DFT results

With r²SCAN+U, we obtain for the neodymium copper oxide Nd₂Cu₃O₆ (No. 12) a formation energy of -2.09 eV per atom.